Simulation summary

[HSE06] PtNi3S6 (R-3), R-3 order with 50% unlike pairs (remark: doubtful: it includes the strain energy of another functional's geometry): energy relative to the R3 order = -4.072 meV/atom
[HSE06+D3(BJ)] triclinic As3Cl3S2Se (P1, no. 1), P1 atomic arrangement with 40% mixed pairs (remark: doubtful: it includes the strain energy of another functional's geometry): energy relative to the R3 order = 78.92 meV/atom